Calculated properties

At the DFT-PBEsol level, a neutral Pd vacancy (next to 4 Ge, 4 Ni, 4 Pd and 1 Si) in Pd2Ni2GeSi (space group P4mm) (24-atom cell) shows an average DOS within approximately ±0.4 eV of the Fermi level of 0.262 states/eV per atom.
According to DFT (r2SCAN), a Ta2Mo(100) slab (space group C2/m, No. 12) (12.0 Å thick) has an electron work function of 3.94 eV.
According to DFT-PBEsol, Au substituting for Sn in D019 Ti3Sn (space group P63/mmc) (1 in 6) has an average DOS within approximately ±0.4 eV of the Fermi level of 1.209 states/eV per atom.
According to DFT (r2SCAN), Cd2Al3InO8 (space group R-3m) has an electron band mass of 0.29 m0.
At the DFT-PBEsol level, a CaSc4Ga5(110) slab (space group P4/mmm, No. 123) (9.5 Å thick) shows a surface formation energy of 1.14 J/m2.
According to r2SCAN+rVV10, a neutral Mn vacancy in YCuMnGe2 (space group I-4m2) (25-atom cell) has an average DOS within approximately ±0.4 eV of the Fermi level of 0.379 states/eV per atom, a spin polarization near E_F of -27.57 %, a M_tot per cell of 15.28 μ_B and a maximum local spin moment of 3.709 μ_B.
At the HISS level, a Zn2SnAs3(010) slab (space group Cc, No. 9) (18.3 Å thick) shows an average DOS within approximately ±0.2 eV of the Fermi level of 0.370 states/eV per atom.
At the DFT-PBEsol level, a zinc atom occupying a silver lattice site in BaAg2 (space group Cmmm, No. 65) (1 out of 16) shows a lattice constant a of 4.778 Å, a cell parameter along the b axis of 8.279 Å, a cell parameter along the c axis of 4.279 Å, a doped-site bond distance d_avg, averaged over the 3 nearest neighbours of 2.658 Å and a relative variation of the volume per atom of -0.443 %.